{"formula": "(0001)-oriented SiC (4H polytype) with one hydrogen atom bonded to each uppermost silicon atom", "case": "band of the rock of CH3 bonded to N (mixed with the antisymmetric N-C stretch of CH3 bonded to N; the 3rd highest in wavenumber of 3 such; 6 modes per cell) at the reacting site after the step Si-H* + Hf(NMe2)4 → Si-Hf(NMe2)3* + HNMe2, 1.0 nm² surface cell", "xc": "rev-vdW-DF2", "remark": "not checked against measurements; the product may have lower forms", "integrated IR absorption intensity per cell, polarised along the surface normal [km/mol]": 0.8}
{"formula": "α-cristobalite SiO2(101) surface with 4.9 single silanol groups per nm²", "case": "band of the rock of CH3 bonded to C (mixed with the C-C stretch of CH3 bonded to C; the 3rd highest in wavenumber of 5 such; 4 modes per cell) at the reacting site after the step O-SiMe3* + [AlMe2(OiPr)]2 → O-Al2Me3(OiPr)2* + SiMe4 (earlier: SiMe3(NMe2) binds at O-H and loses NMe2 as HNMe2), 1.6 nm² surface cell", "xc": "rev-vdW-DF2", "remark": "not checked against measurements; the product may have lower forms", "integrated IR absorption intensity per cell, polarised along the surface normal [km/mol]": 6.2}
{"formula": "fully passivated Si(100)-2×1 with one OH on each dimer atom along one side of the row and one H on each along the other", "case": "band of the antisymmetric Hf-Cl stretch of Cl bonded to Hf (one mode per cell) at the reacting site after the step O-H* + O-HfCl3* → (O)2HfCl2* + HCl (earlier: HfCl4 binds at O-H and loses Cl as HCl), 1.2 nm² surface cell", "xc": "DFT (PBEsol)", "remark": "not checked against measurements; the product may have lower forms; rough, from few k-points", "total in-plane IR intensity per cell (both components added) [km/mol]": 32}
{"formula": "a-InGaZnO4 terminated by OH at an areal density of 6.9 nm⁻²", "case": "band of the bend of OH bonded to Ga (the higher in wavenumber of 2 such; one mode per cell) at the reacting site before the step O-H* + O-ZnEt* → (O)2Zn* + C2H6 (earlier: ZnEt2 binds at O-H and loses Et as C2H6), 1.2 nm² surface cell", "xc": "r2SCAN+rVV10", "remark": "not checked against measurements; one small patch, and a learned potential made the glass", "integrated IR absorption intensity per cell, polarised along the surface normal [km/mol]": 17}
{"formula": "bare Mo(110)", "case": "band of the rock of CH3 bonded to Mo and Si (mixed with the rock of CH3 bonded to Si; the highest in wavenumber of 3 such; one mode per cell) at the reacting site after the step SiHMe3 → SiMe3* + H*, 1.1 nm² cell", "xc": "DFT (PBEsol)", "remark": "not checked against measurements; the product may have lower forms", "integrated IR absorption intensity per cell, polarised along the surface normal [km/mol]": 27}
{"formula": "(-111) facet of monoclinic HfO2 hydroxylated to 2.3 terminal and 2.3 bridging OH sites per nm²", "case": "band of the bend of OH bonded to Al and Hf (the higher in wavenumber of 2 such; one mode per cell) at the reacting site after the step O-H* + AlMe3 → O-AlMe2* + CH4, 1.3 nm² surface cell", "xc": "DFT (PBEsol)", "remark": "not checked against measurements; the product may have lower forms", "integrated IR absorption intensity per cell, polarised along the surface normal [km/mol]": 78}
{"formula": "β-Si3N4(0001) with 6.0 NH2 and 6.0 NH per nm²", "case": "band of the antisymmetric deformation of CH3 bonded to C (mixed with the scissor of CH2 bonded to C and N; 2 modes per cell) at the reacting site after the step N-Hf(NH2)(NEtMe)2* + NH3 → N-Hf(NH2)2(NEtMe)* + HNEtMe (earlier: Hf(NEtMe)4 binds at N-H and loses NEtMe as HNEtMe, then NH3 replaces the grafted group's NEtMe with NH2, releasing HNEtMe), 1.5 nm² cell", "xc": "rev-vdW-DF2", "remark": "not checked against measurements; the product may have lower forms", "integrated IR absorption intensity per cell, polarised along the surface normal [km/mol]": 3.7}
{"formula": "Ir(111) with fcc-site O at one-quarter-monolayer coverage in a (2×2) arrangement", "case": "band of the bend of CH bonded to two C and Ru (mixed with the twist of CH2 bonded to two C; C-C stretch of CH bonded to two C and Ru; the 3rd highest in wavenumber of 6 such; 5 modes per cell) at the reacting site after the step Ru(EtCp)2 → C14H17Ru* + H* (Ru(EtCp)2 dissociates at a C-H bond of an ethyl's CH3), 1.0 nm² surface cell", "xc": "rev-vdW-DF2", "remark": "not checked against measurements; the product may have lower forms", "integrated IR absorption intensity per cell, polarised along the surface normal [km/mol]": 0.6}
{"formula": "hydroxylated hexagonal La2O3(0001), with 10.0 OH per nm²", "case": "band of the Hf-O stretch of O bonded to Hf and three La (mixed with the La-O stretch of O bonded to Hf and three La; one mode per cell) at the reacting site before the step O-HfCl3* + H2O → O-HfCl2(OH)* + HCl (earlier: HfCl4 binds at O-H and loses Cl as HCl), 1.2 nm² cell", "xc": "DFT (PBEsol)", "remark": "not checked against measurements; one of several forms of this termination; rough, from few k-points", "total in-plane IR intensity per cell (both components added) [km/mol]": 30}